trigonal InAuSe2 [#156] was studied in DFT (PBE) (remark: doubtful), where its lattice constant c equals 7.179 Å.
Within DFT (PBEsol), rhombohedral BiP [#160] (remark: without LO-TO splitting) is found to have a highest zone-center phonon of 207 cm-1.
Ge2SbAuTe5 [P3m1] (+1% biaxial strain in the (0001) plane) was studied in DFT-LDA, where its computed band gap equals 0.0 eV.
Within DFT (r2SCAN), rhombohedral HfPbLa2O6 [#148] (under an applied pressure of 6 GPa) is found to have a volume of 15 Å³/atom.